Computed values

r2SCAN+U predicts that KMnO2 (P21/m, #11) has a calculated direct band gap of 2.57 eV.

DFT-HSE06 predicts that Na2LiIrBr6 (R3, #146) has a calculated direct band gap of 3.42 eV, a calculated Eg^SOC of 3.25 eV and a calculated direct gap Eg,dir with spin-orbit coupling included of 3.25 eV.